Calculations on YCuP2 (I-4m2) with r2SCAN-L yield a computed energy gap of 0.00 eV.

With DFT-HSE06, we obtain for cubic Sc6SiGeC2 (Fm-3m, #225) (+0.8% biaxial strain in the (001) plane) a computed energy gap of 0.00 eV.

With DD-r2SCANH, we obtain for defect chalcopyrite Al2CdTe4 a computed energy gap of 2.87 eV.

Calculations on tetragonal Ag2PdCa3 (P4/mmm, #123) with BLYP yield a computed energy gap of 0.00 eV.

Calculations on monoclinic ordered In1.5Al0.5S3 (Cm, #8) with DSH yield a computed energy gap of 1.91 eV.

With HSE06+D3(BJ), we obtain for rhombohedral Sb2Se2Te (R-3m, #166) (-3% uniaxial strain along [11-20], other dimensions held) (remark: doubtful: the k-points may have missed a band edge, or a crossing of bands) a computed energy gap of 0.30 eV.

Calculations on In3AlO6 (P-6m2) with GW (G0W0@HSE06) yield a computed energy gap of 3.35 eV.

Calculations on cubic SiC2N4 (Pn-3m, #224) (at 2 GPa) with r2SCAN+D4 yield a computed energy gap of 4.86 eV.

Calculations on Ta2W3N5 (P-6m2) with DFT (LDA) yield a computed energy gap of 0.00 eV.

Calculations on monoclinic Al2Sr3As3P (C2, #5) (+2.4% uniaxial strain along [100], other dimensions held) with DFT-HSE06 yield a computed energy gap of 1.86 eV.

With PBEsol+DMFT, we obtain for trigonal V6N (P-31m, #162) (on the lattice of Ti6N) a computed energy gap of 0.00 eV.

With DFT-HSE06, we obtain for trigonal SnAl2Fe3 (P-3m1, #164) a computed energy gap of 0.00 eV.

With DFT-HSE06, we obtain for trigonal CuAcTeO6 (P312, #149) (+1.2% shear strain between [11-20] and [0001]) a computed energy gap of 2.60 eV.

Calculations on tetragonal SrGeP2 (I-42d, #122) with GW (G0W0@r2SCAN) yield a computed energy gap of 1.50 eV.

With DSH, we obtain for cubic IrNaK2H6 (Fm-3m, #225) (+1.6% biaxial strain in the (110) plane, other dimensions held) a computed energy gap of 5.82 eV.

Calculations on tetragonal Cu2ScYO2Te2 (P4mm, #99) with DFT-HSE06 yield a computed energy gap of 1.26 eV.